{"compound": "isolated Ir adatom on single-layer WSe₂", "method": "r²SCAN+rVV10", "distance to the nearest Se atom (at its lowest site) [Å]": 2.34, "height above the clean surface's outermost atom (at its lowest site) [Å]": 1.13, "Bader charge (at its lowest site) [e]": -0.11, "magnitude of its Hirshfeld spin moment (at its lowest site) [μB]": 0.62}